Calculated properties

crystal; space group; functional; calculated band gap [eV]
tetragonal Sr4As2O; #107; B3LYP; 2.32